First-principles data

Formula, Case, Method, Remark, Result
borophosphosilicate glass (BPSG) with 3 B and 2 P atoms per 14 Si atoms (Si28B6P4O75 cell), "one CO molecule, lowest-energy solute site in one amorphous cell, centred 3.15 Å from the nearest atom of the solute-free host, minimum solute–host separation r(C–B) = 2.90 Å", r2SCAN+rVV10, not checked against measurements; the glass is a bond-switching model, "solution energy (from the free gas, negative if bound) -0.33 eV; zero-point correction to the solution energy 0.03 eV"
the gas-phase dissociative electron attachment e⁻ + MoOCl(OMe) → MoO(OMe) + Cl⁻, -, CCSD(T)//ωB97X-D3(BJ), not checked against measurements; some of this molecule's thresholds have a large triples correction, thermochemical threshold energy at 0 K 0.74 eV